{"formula": "beta-Ga2O3", "sg": "C2/m", "case": "Ti on Ga's site next to interstitial O, charge -1, on the Ga site with 6 O at 1.94 to 2.07 Å, atom: Ti with 7 O at 1.91 to 2.36 Å, part of the defect", "xc": "PBEsol ΔSCF on r2SCAN geometries", "remark": "such values missed their lab check, which had only other elements; less sure, as charge may have moved towards the hole", "Ti 2p XPS chemical shift vs. Ti on the Ga site (q = +1) [eV]": -1.56}
{"formula": "a-In–Ga–Zn–O with cation ratio In:Ga:Zn = 3:1:1", "case": "Zn atom (bonded to 4 O; 3.06 Å from the defect) at an O vacancy with one H 3.6 Å away (charge -1; as H on metal; the missing O was bonded to 3 In; the metals nearest to the vacant site are Ga at 1.7 Å, In at 1.7 Å, In at 2.3 Å, In at 3.1 Å and In at 3.1 Å)", "xc": "LAK on r2SCAN geometries", "remark": "such values missed their lab check; a learned potential made the glass; it may ionize in a larger cell; metals trap two of the electrons, and in HSE06 such forms are almost never as stable as charge +1", "zinc-67 quadrupolar coupling C_Q [MHz]": 17.5}
{"formula": "Ir(111) with no preadsorbed species", "case": "band of the antisymmetric N-C stretch of CH3 bonded to N (the highest in wavenumber of 3 such; one mode per cell) at the reacting site after the step Ti(NMe2)4 → Ti(NMe2)3* + NMe2*, slab model with a cell area of 1.0 nm²", "xc": "DFT (PBEsol)", "remark": "the product may have lower forms", "average bond length for the stretching mode [angstrom]": 1.441}
{"formula": "Ni(cyclo[CCHCHCHCH]) adsorbed on Si-terminated NiSi2(111) precovered with 15.6 Ni per nm²", "case": "1.15 nm² cell", "xc": "r2SCAN+rVV10//rev-vdW-DF2", "remark": "the same calculation in rev-vdW-DF2 missed its lab check on clean surfaces", "energy of formation from Ni(s), CH4(g) and H2(g) [eV]": 6.10}
{"formula": "reaction Mo(CH2CHCH2)Cp(CO)2* + H* → Mo(CH2CHCH2)(CO)2* + CpH* on Mo(110) precovered with 11.4 H per nm²", "case": "periodic surface cell of 1.75 square nanometres", "xc": "harmonic transition-state theory on optB88-vdW//rev-vdW-DF2", "remark": "the same calculation in rev-vdW-DF2 missed its lab check on clean surfaces' barriers; an adsorbed state may be short-lived; the barrier may be too high, as the path starts above the reactants' lowest state; only an estimate, as no saddle converged; may be too fast, as any rise to the separated fragments isn't counted", "lg(kf/s⁻¹) at 200 °C, site-normalised, unit coverages": -15.3, "lg(kf/s⁻¹) at 300 °C, site-normalised, unit coverages": -10.0, "lg(kf/s⁻¹) at 400 °C, site-normalised, unit coverages": -6.3}
{"formula": "IrO2", "sg": "#136", "case": "substitutional gallium on the iridium site", "xc": "optB86b-vdW on r2SCAN geometries", "remark": "not checked against measurements", "dissolution energy of Ga with elemental bulk Ga and Ir as reference states [eV]": -2.62}
{"formula": "amorphous In-Ga-O with In:Ga = 1:2", "case": "O atom (bonded to 2 In and 2 Ga; 3.35 Å from the defect) at an O vacancy (charge +2; the missing O was bonded to 1 In and 2 Ga; nearest metals Ga at 2.1 Å, In at 2.1 Å, Ga at 2.2 Å, Ga at 2.6 Å and Ga at 3.4 Å)", "xc": "DFT (r2SCAN)", "remark": "such values missed their lab check; a learned potential made the glass", "¹⁷O quadrupole coupling constant (C_Q) [MHz]": -3.69, "asymmetry parameter η of the electric field gradient tensor": 0.68}
{"formula": "a-SiO2 (4.1 OH/nm²)", "case": "band of the antisymmetric Si-C stretch of CH3 bonded to Si (mixed with the skeletal bend at Si bonded to two C and two O; rock of CH3 bonded to Si; one mode per cell) at the reacting site after the step O-H* + SiMe3(OMe) → O-SiMe2(OMe)* + CH4, slab model with a cell area of 1.5 nm²", "xc": "DFT (PBEsol)", "remark": "not checked against measurements; one small patch, and a learned potential made the glass; the product may have lower forms", "IR intensity per cell from the dynamic dipole normal to the surface [km/mol]": 0.1}
{"formula": "gaseous MoF6", "case": "name: molybdenum hexafluoride", "xc": "G0W0@ωB97X-D3(BJ)//ωB97X-D3(BJ)", "remark": "not checked against measurements", "ionization energy of occupied level 7, counted from the highest, degenerate levels grouped [eV]": 37.0, "ionization energy of occupied level 8, counted from the highest, degenerate levels grouped [eV]": 38.0}
{"formula": "amorphous In-Zn-O with In:Zn = 5:1", "case": "In atom (bonded to 5 O at 2.04 to 2.23 Å), defect-free, melt-quenched sample 4", "xc": "r2SCAN with semicore states", "remark": "such values missed their lab check, which had only other elements; a learned potential made the glass; the sign means little, as η is near 1", "QCC C_Q for In-115 [MHz]": -346}
{"formula": "aqueous-phase HF attack that cleaves the Al–O bond of the Al-silicate model cluster Al(OH)2(H2O)-OSi(OH)3", "case": "microsolvated by 3 extra waters, 1 mol/L etchant, metal binds the entering ligand first", "xc": "DLPNO-CCSD(T)/CBS//B3LYP-D4 plus ωB97M-V/SMD solvation", "remark": "this method missed its lab check; the change with temperature is unreliable; the metal has fewer neighbors than in many solids, so may react far more easily than its film; the metal may hold too few waters; ωB97M-V's barriers on metals are below measured ones; forms with a further bridge, which can be much lower, were left out", "decadic logarithm of the Eyring–Polanyi rate per bond in s⁻¹ at 80 °C with etchant at 1 mol dm⁻³": 5.5}
{"formula": "bare monoclinic HfO2(001)", "case": "surface O atom (bonded to Hf, and to Si of the adsorbate; 0.8 Å above the adsorbate-free surface's top heavy atom) beside reacted Si2Cl6 (split into Cl4Si2 (on O) and 2 × Cl (on Hf)), coverage 0.95 per nm²", "xc": "HSE06 ΔSCF on r2SCAN+rVV10 geometries", "remark": "its lab check passed, but had no case like this; the surface is metastable, as it has a lower form; other products may be lower", "binding energy Eb of the oxygen 1s level with respect to the vacuum level of the surface without adsorbates (calibrated to one measured line) [eV]": 536.09, "ΔBE(O 1s) vs. the substrate peak [eV]": 0.05}
{"formula": "amorphous La2O3 on amorphous HfO2", "case": "O atom (bonded to 3 La at 2.29 to 2.57 Å; 2.2 Å from the defect's centre; 5.2 Å into the amorphous La2O3 from the interface) at an O vacancy (charge +2; 3.5 Å into the amorphous La2O3 from the interface) in a stack", "xc": "r2SCAN ΔSCF on HSE06 geometries", "remark": "atoms' shifts narrowly missed their lab check; one small model of the interface; includes a wider rearrangement of the stack", "O 1s core-electron binding energy shift (ΔCEBE), zeroed at the interior average of the amorphous La2O3 film without the defect [eV]": -0.10}
{"formula": "diamond cubic Si", "sg": "#227", "case": "selenium on a lattice site neighboring an oxygen interstitial, charge +1, spin 1/2, about Cs symmetry, nucleus: Si with 4 Si at 2.35 to 2.37 Å, 5.82 Å from the atom with the most spin, mean of 2 alike", "xc": "hybrid DFT (HSE06)", "remark": "probably depends on the cell's size; the isotropic part lacks core polarization", "smallest-magnitude principal value of the ²⁹Si hyperfine tensor [MHz]": -17.5, "²⁹Si principal hyperfine coupling constant (intermediate in magnitude) [MHz]": -17.6, "largest-magnitude principal value of the ²⁹Si hyperfine tensor [MHz]": -19.2}
{"formula": "perovskite SrTiO3 with 4 Ba for Sr in 8 formula units", "case": "one quasi-random cell, (110) film at 0% biaxial strain, space group Cc, pseudocubic axes a ≤ b", "xc": "r2SCAN+rVV10", "remark": "not checked against measurements; for one orientation of the dopants", "lattice constant a [angstrom]": 3.951, "unit-cell dimension b [angstrom]": 3.951, "cell parameter along the c axis [angstrom]": 3.950, "volume per f.u. [Å³]": 61.67, "avg. ∠M–X–M (X = anion linking MX₆ octahedra) [degrees]": 174.0, "largest departure of a unit-cell angle from 90° [degrees]": 0.1}
{"formula": "phosphorus-doped GaAs (F-43m) with a dopant concentration of 3.4×10²⁰ atoms/cm³ (1.56% of the arsenic replaced)", "case": "periodic arrangement of neutral dopant atoms, cell size and shape as in the undoped r2SCAN bulk", "xc": "DFT (r2SCAN)", "mean linear eigenstrain of the cell [%]": -0.063, "linear lattice strain per unit dopant concentration [Å³]": -1.83}